With r2SCAN and r2SCAN+rVV10, we obtain for cesium peroxide (Cs₂O₂) [Immm, #71] a highest polar longitudinal frequency of 287 cm-1.
Calculations on MgHgO2 [R-3m] (at 600 K) with r2SCAN meta-GGA yield a lattice thermal conductivity within one 100 nm grain (a) of 6.9 W/(m K), a lattice thermal conductivity within one 100 nm grain (b) of 6.9 W/(m K) and a lattice thermal conductivity within one 100 nm grain (c) of 8.9 W/(m K).
With r2SCAN+rVV10, we obtain for SrGa₂Se₂S₂ [Cccm, #66] (at 600 K) a lattice thermal conductivity within one 100 nm grain (a) of 1.9 W/(m K), a lattice thermal conductivity within one 100 nm grain (b) of 0.98 W/(m K) and a lattice thermal conductivity within one 100 nm grain (c) of 0.89 W/(m K).
Calculations on hole carriers in Cu₂CdSnSe₂S₂ [C2, #5] with r2SCAN + SOC (remark: The undoped crystal's own electrons and holes change the coefficient by 10 μV/K or more up to 10¹⁹ per cm³ at 300 K, up to 10²⁰ at 600 K and up to 10²⁰ at 900 K, and the second set's often at heavier doping and lower temperature too. Those values, of which some even have their sign reversed, hang on the gap, and on giving electrons and holes the same relaxation time. r2SCAN usually makes a gap too narrow. HSE06 gives these bands a gap of 0.83 eV) yield a Seebeck coefficient at 600 K (doping 1e+18 per cm³) of -69 μV/K, a Seebeck coefficient at 600 K (doping 1e+19 per cm³) of 107 μV/K, a Seebeck coefficient at 600 K (doping 1e+20 per cm³) of 283 μV/K and a Seebeck coefficient at 600 K (doping 1e+21 per cm³) of 124 μV/K.